Calculated properties

wurtzite Al₀.₆₇Sc₀.₃₃N(0001) thin-film capacitor with its top and bottom Al(111) electrodes shorted together, 8 cation planes thick, ordered alloy with zigzag chains of the rarer cation, fcc Al strained to fit the film, abrupt single-domain model, with 1/3 N removed for each outermost cation at its top interface, polarized toward the top interface by LDA on r2SCAN+rVV10 geometries (remark: not checked against measurements; an electrode reconstructed; a band edge may be pinned at the Fermi level; an electrode reconstructed in the reference capacitor) -> change in the top electron barrier on going from the stoichiometric to the off-stoichiometric interface -0.55 eV
short-circuited W(110)/Pca2_1-Hf₀.₅Zr₀.₅O₂(001)/W(110) heterostructure, thickness: 8 cation planes, alloy: ordered, electrodes: bcc W strained to the film, model: abrupt, single-domain, P reference: cubic fluorite, top interface: 100% Y on the outermost cation sites and 1/2 O removed per site, P direction: top to bottom by LDA on r2SCAN+rVV10 geometries (remark: not checked against measurements) -> change in the top electron barrier on going from the stoichiometric to the off-stoichiometric interface 0.88 eV
short-circuited Ru(0001)/Pca2_1-Hf₀.₅Zr₀.₅O₂(111)/Ru(0001) heterostructure, 6 cation planes thick, ordered alloy, hcp Ru strained to fit the film, abrupt single-domain model, polarization counted from cubic fluorite, with 1/2 O removed for each outermost cation at its top interface, polarized away from the top interface by PBEsol on r2SCAN+rVV10 geometries (remark: not checked against measurements) -> change in the top electron barrier on going from the stoichiometric to the off-stoichiometric interface -0.20 eV
short-circuited Mo(110)/Pca2_1-Hf₀.₅Zr₀.₅O₂(001)/Mo(110) heterostructure, 8 cation planes thick, ordered alloy, bcc Mo strained to fit the film, abrupt single-domain model, polarization counted from cubic fluorite, with 1 O removed for each outermost cation at its top interface, polarized away from the top interface by RPBE on r2SCAN+rVV10 geometries (remark: not checked against measurements) -> change in the top electron barrier on going from the stoichiometric to the off-stoichiometric interface -0.22 eV
orthorhombic (Pca2_1) Hf₀.₅Zr₀.₅O₂(001) ferroelectric capacitor with Ti-terminated TiN(111) electrodes at zero bias, abrupt-interface monodomain model, ordered alloy 8 cation planes thick, TiN (rock salt) epitaxially strained to the film, P vs. cubic fluorite, added F coverage of 1/2 per outermost cation at the upper interface, P toward the upper interface by RPBE on r2SCAN+rVV10 geometries (remark: not checked against measurements; sensitive to spin; the reference film became distorted at an interface) -> change in the top electron barrier on going from the stoichiometric to the off-stoichiometric interface 0.22 eV
a shorted capacitor of tetragonal (P4mm) BaTiO3 (001) between SrO-ended SrRuO3(001) electrodes, 17 cation planes thick, ending in TiO2, cubic perovskite SrRuO3 strained to fit the film, abrupt single-domain model, with Hf in place of all the outermost cations at its top interface, polarized away from the top interface by LDA on r2SCAN+rVV10 geometries (remark: not checked against measurements; a band edge may be pinned at the Fermi level) -> change in the top electron barrier on going from the stoichiometric to the off-stoichiometric interface -0.10 eV